## tetragonal intermetallic Nb5Ir4Zn in #123, neutral Nb vacancy (site 1 of 3), 40 atoms per supercell
BEEF-vdW results
density of states within about 0.4 eV of the Fermi level: 0.763 states/eV per atom

## monoclinic Sc2HfNiCu2Al3 in #8, neutral Al vacancy (site 2 of 2), 27 atoms per supercell
r2SCAN meta-GGA results
density of states within about 0.4 eV of the Fermi level: 0.569 states/eV per atom

## tetragonal intermetallic TaPd6Zn in #123, neutral Pd antisite on the Ta site, 32 atoms per supercell
r2SCAN+SOC results
density of states within about 0.4 eV of the Fermi level: 0.686 states/eV per atom

## orthorhombic intermetallic Sc6ZnAl5 in #65
SG4 results
density of states within about 0.4 eV of the Fermi level: 0.520 states/eV per atom

## cubic hafnium ruthenium silicide Hf4Ru7Si6 in #229, neutral Hf vacancy, 34 atoms per supercell
GGA-PBEsol results
density of states within about 0.4 eV of the Fermi level: 0.715 states/eV per atom

## trigonal ordered Hf0.5Zr1.5SnN in #156, neutral N vacancy (next to 3 Hf and 3 Zr), 32 atoms per supercell
OFR2 results
density of states within about 0.4 eV of the Fermi level: 0.502 states/eV per atom

## trigonal WTi2SiC4 in #156
MS-B86bl results
density of states within about 0.4 eV of the Fermi level: 0.339 states/eV per atom

## hexagonal strontium iridium oxide SrIrO3 in #186
r2SCAN meta-GGA results
density of states within about 0.4 eV of the Fermi level: 0.424 states/eV per atom